Simulation summary

At the harmonic transition-state theory on optB88-vdW//rev-vdW-DF2 level, the surface reaction SiH3N(C(CH3)(NCH(CH3)2))(CH(CH3)2)(ads) → SiH2N(C(CH3)(NCH(CH3)2))(CH(CH3)2)(ads) + H(ads) on NiSi(111) with Ni/Si termination (remark: the same calculation in rev-vdW-DF2 missed its lab check on barriers; a lower, chelated state may have been missed) shows a log10 of the forward rate constant in s⁻¹ (200 °C) of 9.6, a log10 of the forward rate constant in s⁻¹ (300 °C) of 10.1 and a log10 of the forward rate constant in s⁻¹ (400 °C) of 10.5.
According to r2SCAN meta-GGA, interstitial H paired with interstitial N in rhodium [Fm-3m, no. 225] (3.94 Å pair in a 108-site cell, first shells of 6 Rh for H and 6 Rh for N, 1 host atom common to both) has a change in the relaxation volume on pairing of 0.1 Å³, a largest displacement of a host atom of 0.12 Å, a Bader charge of H of -0.09 e, a shortest H-Rh distance of 1.86 Å, a Bader charge of N of -0.88 e and a shortest N-Rh distance of 1.98 Å.
At the r2SCAN meta-GGA level, an O atom (bonded to 1 In and 3 Zn at 1.93 to 2.23 Å) in amorphous In-Zn mixed oxide with a molar In-to-Zn ratio of 1:5 (quenched structure 5, no defects) (remark: such values missed their lab check; a learned potential made the glass) shows a quadrupole coupling C_Q of ¹⁷O of 1.86 MHz and a field-gradient asymmetry η of 0.58.
According to r²SCAN-D4/SMD//B3LYP-D4, aqueous ring-opening hydrolysis of SiF2NH(SiH2NH)3 (a cluster representing silicon nitride) via H3PO4-assisted Si–N cleavage at SiF2-NH (1 M etchant, 3 more waters treated explicitly, associative channel) (remark: this method missed its lab check) has a Gibbs energy of the third intermediate relative to the separated reactants (adduct, 25 °C) of 9.3 kJ/mol, a Gibbs energy of the fourth transition state relative to the separated reactants (H transfer, 25 °C) of 18.8 kJ/mol, a Gibbs energy of the fourth intermediate relative to the separated reactants (adduct, 25 °C) of -20.3 kJ/mol, a Gibbs energy of the fifth intermediate relative to the separated reactants (adduct, 25 °C) of -36.3 kJ/mol, a Gibbs energy of the sixth intermediate relative to the separated reactants (adduct, 25 °C) of 11.8 kJ/mol and a Gibbs energy of the seventh transition state relative to the separated reactants (Si-O breaks, 25 °C) of 39.7 kJ/mol.
According to r²SCAN ΔSCF, an In atom (neighbours O at 2.02, 2.13, 2.14, 2.16, 2.19 and 2.50 Å; nearest metal Ga at 3.13 Å) in amorphous In-Ga mixed oxide with a molar In-to-Ga ratio of 1:2 (quenched structure 7, no defects) (remark: not checked against measurements; a learned potential made the glass) has a core-level In 3d binding-energy shift (relative to its element's mean in the defect-free film) of -0.39 eV.
According to r2SCAN meta-GGA, Ge at the coincidence interface of Ru(0001) with Ti-terminated TiN(111) (one solute atom per 1.01 nm², matched at 16:13 surface cells, rotated by 13.9°, TiN strained by 0.3% and 0.3%) (remark: not checked against measurements; an idealized interface, with no sites tried inside the TiN) has a segregation energy from a substitutional site in bulk Ru (negative if bound) (most stable site) of -0.69 eV.
At the HSE06 on r²SCAN+rVV10 geometries level, zinc blende BeO with Mg on 4.17% of the cation sites (stress-free, one quasi-random Be46Mg2O48 cell) (remark: not checked against measurements) shows a highest filled level relative to the wurtzite phase's (aligned at the anions) of -0.04 eV and a lowest empty level relative to the wurtzite phase's (aligned at the anions) of -0.62 eV.
At the r²SCAN+rVV10//rev-vdW-DF2 level, the reaction SiClF2* → SiClF* + F* on Si-terminated HfSi(210) (axes b < c < a) (remark: the same calculation in rev-vdW-DF2 missed its lab check) shows an activation barrier from the adsorbed reactant of 0.42 eV.